DFT results

With DFT-r2SCAN, we obtain for N on O's site in amorphous InGaZnO4 of low density (5.53 g/cm³) (charge +1, as N bonded to an O, with O bonded to Ga at 1.99 Å, Zn at 2.09 Å, Zn at 2.12 Å, and N bonded to Zn at 2.13 Å, In at 2.22 Å, In at 2.27 Å, Zn at 2.44 Å) (remark: a learned potential made the glass) an O–N distance of 1.583 angstrom, an ω_max of the defect (harmonic, host fixed) of 649 cm^-1, a Bader charge on that O atom of -0.93 e and a Bader charge on that N atom of -0.87 e.